Task: estimate the HSE06 result for the (001) ordered ZnSe0.5S0.5 surface (P-4m2, #115) (outermost layer half a layer of Zn, subsurface Se, from the bulk band edges).
Answer: ionization energy 6.00 eV